* bixbyite In₂O₃, pair made of a Ga dopant on an In site and a C dopant on an O site, q = +2, 6-fold coordinated In site, host In–O bond lengths 2.13–2.23 Å: DFT-r2SCAN (remark: such values missed their lab check, which had only other elements) In 3d E_B(defective) − E_B(pristine) in the initial-state picture for an atom 3.0 Å from the defect centre 0.96 eV, In 3d E_B(defective) − E_B(pristine) in the initial-state picture for an atom 3.1 Å from the defect centre 0.90 eV, In 3d E_B(defective) − E_B(pristine) in the initial-state picture for an atom 3.3 Å from the defect centre 0.94 eV, In 3d E_B(defective) − E_B(pristine) in the initial-state picture for an atom 3.4 Å from the defect centre 1.05 eV, In 3d E_B(defective) − E_B(pristine) in the initial-state picture for an atom 3.6 Å from the defect centre 1.09 eV, initial-state chemical shift of the In 3d binding energy with respect to the defect-free host, averaged over 2 atoms located 3.8 Å from the center of the defect 0.74 eV
* InGaZnO₄ in #10, pair made of an O monovacancy and a Li dopant on a Zn site, q = +1 defect on the O lattice site having 1 Zn at d = 1.98 Å and 3 In at d = 2.15–2.17 Å, Ga/Zn row-ordered cell: DFT-r2SCAN (remark: such values missed their lab check, which had only other elements) In 3d E_B(defective) − E_B(pristine) in the initial-state picture for an atom 2.8 Å from the defect centre 0.67 eV, initial-state chemical shift of the In 3d binding energy with respect to the defect-free host, averaged over 2 atoms located 3.1 Å from the center of the defect 0.79 eV, Zn 2p E_B(defective) − E_B(pristine) in the initial-state picture for an atom 3.3 Å from the defect centre 0.18 eV, Ga 2p E_B(defective) − E_B(pristine) in the initial-state picture for an atom 3.4 Å from the defect centre 0.11 eV, Ga 2p E_B(defective) − E_B(pristine) in the initial-state picture for an atom 3.8 Å from the defect centre 0.17 eV, Zn 2p E_B(defective) − E_B(pristine) in the initial-state picture for an atom 3.9 Å from the defect centre 0.21 eV